## Ca13Ni2Zn4 (space group Immm)
DFT (r2SCAN) results
formation energy: -0.07 eV/atom